First-principles data

Within DFT-PBEsol, a (110) superlattice of perovskite BaTiO3 and CaTiO3 (1 and 1 cation planes in turn, stress-free) (remark: not checked against measurements; functionals give different forms of the perovskite cell) is found to have an energy relative to 0.5 perovskite BaTiO3 + 0.5 perovskite CaTiO3 of 156.1 meV per formula unit.